Calculated properties

crystal & system & functional & remark & result \\
\hline
F solute at the Σ19(116)[1$\bar{1}$0] symmetric tilt GB in bcc Mo & interstitial solute, 1.63×10¹⁴ atoms/cm² & LAK + Landauer transport & the same calculation in r2SCAN missed its lab check on pure metals' clean boundaries; may not be converged & solute-induced increase in specific grain boundary resistance 0.132 fΩ m²; resistance-area product 1.03 fΩ m²; mean probability of electron backscattering at the interface 55.0 %; ballistic Landauer conductance per unit area 0.5351 ×10¹⁵ S/m² \\
interstitial N at the Σ7 (321)[-111] symmetric tilt grain boundary in CsCl-type RuAl & segregant areal density 3.0 nm^-2 & PBEsol + Landauer transport & the same calculation in r2SCAN missed its lab check on pure metals' clean boundaries; may not be converged & solute-induced increase in specific grain boundary resistance 0.17 fΩ m²; resistance-area product 1.24 fΩ m²; mean probability of electron backscattering at the interface 63.0 %; ballistic Landauer conductance per unit area 0.5071 ×10¹⁵ S/m² \\
Ta solute at the Cu Σ5(310)[001] STGB (fcc) & sitting substitutionally on Cu positions, solute excess counted as 1.24 solute atoms per nm² & r²SCAN + Landauer transport & this method missed its lab check on pure metals' clean boundaries; may not be converged & solute-induced increase in specific grain boundary resistance 0.204 fΩ m²; resistance-area product 0.356 fΩ m²; mean probability of electron backscattering at the interface 29.0 %; ballistic Landauer conductance per unit area 0.8126 ×10¹⁵ S/m² \\
B at the (11$\bar{2}$2)[1$\bar{1}$00] symmetric tilt grain boundary in hcp Ru & interstitial solute, 1.06×10¹⁴ atoms/cm² & PBEsol + Landauer transport & the same calculation in r2SCAN missed its lab check on pure metals' clean boundaries; may not be converged & solute-induced increase in specific grain boundary resistance 0.001 fΩ m²; resistance-area product 0.395 fΩ m²; mean probability of electron backscattering at the interface 39.8 %; ballistic Landauer conductance per unit area 1.007 ×10¹⁵ S/m² \\
interstitial F at the Σ5(310)[001] STGB in CsCl-type NiAl & segregant areal density 1.29 nm^-2 & LAK + Landauer transport & the same calculation in r2SCAN missed its lab check on pure metals' clean boundaries & solute-induced increase in specific grain boundary resistance 0.099 fΩ m²; resistance-area product 0.693 fΩ m²; mean probability of electron backscattering at the interface 40.9 %; ballistic Landauer conductance per unit area 0.5899 ×10¹⁵ S/m² \\
C at the asymmetric grain boundary (Σ75, 52.2°, (3 $\bar{4}$ 0)/(2 $\bar{1}$1 10)) in face-centered cubic Ir & energetically lowest configuration sampled, 5.41 solute atoms per square nanometre & PBEsol + Landauer transport & the same calculation in r2SCAN missed its lab check on pure metals' clean boundaries; the solute changed the boundary's structure & solute-induced increase in specific grain boundary resistance 0.12 fΩ m²; resistance-area product 0.692 fΩ m²; average reflection probability R for electrons incident from the (3 $\bar{4}$ 0) grain 58.9 %; average reflection probability R for electrons incident from the (2 $\bar{1}$1 10) grain 58.3 %; ballistic Landauer conductance per unit area 0.8463 ×10¹⁵ S/m² \\
F at the Σ3 (111)[1-10] symmetric tilt grain boundary (coherent twin) in fcc Rh & substituting for Rh, 3.2 solute atoms per nm² & LAK + Landauer transport & the same calculation in r2SCAN missed its lab check on pure metals' clean boundaries; may not be converged & solute-induced increase in specific grain boundary resistance 0.225 fΩ m²; resistance-area product 0.292 fΩ m²; mean probability of electron backscattering at the interface 39.5 %; ballistic Landauer conductance per unit area 1.352 ×10¹⁵ S/m² \\
Si substituting for Co at the asymmetric 61.9° grain boundary (1 -5 5)/(-7 -1 1) (Σ17) in fluorite CoSi2 & 7.93 antisites per square nanometer, most stable of the structures examined & r²SCAN + Landauer transport & this method missed its lab check on pure metals' clean boundaries; includes any change in the boundary's own structure; a lower structure may exist; may depend on the cell's size; may not be converged & solute-induced increase in specific grain boundary resistance -0.11 fΩ m² \\
Mg substituting for Al at the (101)[010] symmetric tilt grain boundary in θ-CuAl$_{2}$ & segregant areal density 1.08 nm^-2 & LAK + Landauer transport & the same calculation in r2SCAN missed its lab check on pure metals' clean boundaries; a lower structure of the clean boundary exists; may not be converged & solute-induced increase in specific grain boundary resistance 0.030 fΩ m²; resistance-area product 0.706 fΩ m²; mean probability of electron backscattering at the interface 40.3 %; ballistic Landauer conductance per unit area 0.5711 ×10¹⁵ S/m² \\
substitutional S on Ti sites at the (113) twin boundary in C54 TiSi$_{2}$ & 2.79 solute atoms per nm², with a the shortest axis and c the longest & LAK + Landauer transport & the same calculation in r2SCAN missed its lab check on pure metals' clean boundaries; may not be converged & solute-induced increase in specific grain boundary resistance 1.17 fΩ m²; resistance-area product 2.83 fΩ m²; mean probability of electron backscattering at the interface 63.1 %; ballistic Landauer conductance per unit area 0.2230 ×10¹⁵ S/m² \\
Cl replacing Si at a (011) twin boundary in NiSi (MnP-type) & segregant areal density 3.01 nm^-2 & r²SCAN + Landauer transport & this method missed its lab check on pure metals' clean boundaries; may not be converged & solute-induced increase in specific grain boundary resistance 0.29 fΩ m²; resistance-area product 2.13 fΩ m²; mean probability of electron backscattering at the interface 54.5 %; ballistic Landauer conductance per unit area 0.2561 ×10¹⁵ S/m² \\